DFT results

free-standing (101) slab of tetragonal (P42/nmc) HfO2 with 5 cation layers, indices in the a, b, c = 3.6, 3.6, 5.2 Å setting, adsorbate-free by LDA on r²SCAN+rVV10 geometries (remark: not checked against measurements; it may have no barrier to the lower form; only metastable) -> surface energy (mean of both faces) 1.48 J/m2, energy relative to the bulk monoclinic (P21/c) phase 526.8 meV per cation, magnitude of the difference between its faces' vacuum levels 0.00 eV
Mo(C6H6)2 adsorbed on the Mo(111) surface by r²SCAN+rVV10//rev-vdW-DF2 (remark: the same calculation in rev-vdW-DF2 missed its lab check) -> adsorption energy (negative if bound) -1.76 eV, formation energy (against Mo(s), CH4(g) and H2(g)) 14.26 eV
Si, Bi(Si)-N(i) associate, charge +1, Cs symmetry, local vibrational mode: the 2nd highest of 3 by r2SCAN -> share of the mode's kinetic energy (on the defect's N) 0.71, share of the mode's kinetic energy (on a Si 1.73 Å from the defect's N) 0.17, share of the mode's kinetic energy (on a Si 1.74 Å from the defect's N) 0.11, angle of the motion from a ⟨100⟩ direction (for the defect's N) 26 degrees
anatase TiO2:Sc,W (2 Sc and 1 W at Ti sites, 8-formula-unit cell), lowest in energy of the arrangements tried, cell shape and volume relaxed, space group P1 by PBEsol (remark: not checked against measurements) -> lowest zone-center optical phonon (24-atom cell, no LO-TO splitting) 44 cm-1, highest zone-center optical phonon (24-atom cell, no LO-TO splitting) 895 cm-1